First-principles data

H-atom loss on electron ionization of gaseous GeH(SiH3) (products: Ge(SiH3)⁺ + H + 2 e⁻) by r2SCAN-D4//ωB97X-D3(BJ) (remark: not checked against measurements) => thermodynamic threshold energy at 0 K 10.52 eV
the gas-phase dissociative ionization e⁻ + ZrEt4 → ZrEt3⁺ (rearranged) + C2H5 + 2 e⁻ by ωB97M-V//ωB97X-D3(BJ) (remark: not checked against measurements) => thermodynamic threshold energy at 0 K 7.87 eV
gas-phase dissociative electron attachment e⁻ + dmbd → CH3C(CH2)CCH2 + CH3⁻, parent molecule: 2,3-dimethyl-1,3-butadiene by B2GP-PLYP-D3(BJ)//ωB97X-D3(BJ) (remark: not checked against measurements) => thermodynamic threshold energy at 0 K 3.86 eV
gas-phase dissociative electron attachment e⁻ + GaMe(NMe2)2 → Ga(NMe2)2⁻ + CH3 by PBE0-D3(BJ)//ωB97X-D3(BJ) (remark: not checked against measurements) => thermodynamic threshold energy at 0 K 1.62 eV
the gas-phase dissociative ionization e⁻ + CFBr → CBr⁺ + F + 2 e⁻ by CCSD(T)//ωB97X-D3(BJ) => thermodynamic threshold energy at 0 K 13.57 eV
dissociative electron attachment to gas-phase WF3Cl3 yielding Cl⁻ and WF3Cl2 by PBE0-D3(BJ)//ωB97X-D3(BJ) (remark: not checked against measurements) => thermodynamic threshold energy at 0 K -0.84 eV
the gas-phase dissociative electron attachment e⁻ + Zn(SiCl3)Cl → ZnCl⁻ + SiCl3 by B2GP-PLYP-D3(BJ)//ωB97X-D3(BJ) (remark: not checked against measurements) => thermodynamic threshold energy at 0 K 0.93 eV
dissociative electron attachment to gas-phase RhOCl2 yielding Cl⁻ and RhOCl by PBE0-D3(BJ)//ωB97X-D3(BJ) (remark: not checked against measurements) => thermodynamic threshold energy at 0 K -0.65 eV
the gas-phase dissociative electron attachment e⁻ + SnHI3 → SnI3 + H⁻ by CCSD(T)//ωB97X-D3(BJ) (remark: not checked against measurements) => thermodynamic threshold energy at 0 K 1.98 eV
gas-phase dissociative ionization e⁻ + CH2FCH=CH2 → allyl⁺ + F + 2 e⁻, parent molecule: 3-fluoropropene, allyl: allyl radical by r2SCAN-D4//ωB97X-D3(BJ) => thermodynamic threshold energy at 0 K 12.22 eV
the gas-phase dissociative ionization e⁻ + BBr3 → BBr2⁺ + Br + 2 e⁻ by ωB97M-V//ωB97X-D3(BJ) (remark: not checked against measurements) => thermodynamic threshold energy at 0 K 11.26 eV
dissociative (e, 2e) ionisation of an isolated Li(allyl) molecule into allyl⁺ and atomic lithium by r2SCAN-D4//ωB97X-D3(BJ) (remark: not checked against measurements) => thermodynamic threshold energy at 0 K 10.28 eV
gas-phase dissociative electron attachment e⁻ + Ru(allyl)Cl(CO) → Ru(allyl)(CO) + Cl⁻ by ωB97M-V//ωB97X-D3(BJ) (remark: not checked against measurements) => thermodynamic threshold energy at 0 K 0.31 eV
gas-phase DEA pathway of Si(CF3)2 with Si(CF3)⁻ as the ionic fragment and CF3 as the neutral fragment by PBE0-D3(BJ)//ωB97X-D3(BJ) (remark: not checked against measurements) => thermodynamic threshold energy at 0 K 0.83 eV
gas-phase ion-pair formation e⁻ + Rh(allyl) → Rh⁺ + allyl⁻ + e⁻ by CCSD(T)//ωB97X-D3(BJ) (remark: not checked against measurements; some of this molecule's thresholds have a large triples correction; an atom's spin-orbit lowering may be too small) => thermodynamic threshold energy at 0 K 10.23 eV
the gas-phase dissociative electron attachment e⁻ + W(C2H4)(CO)5 → W(C2H4)(CO)4⁻ + CO by ωB97M-V//ωB97X-D3(BJ) (remark: not checked against measurements) => thermodynamic threshold energy at 0 K -0.07 eV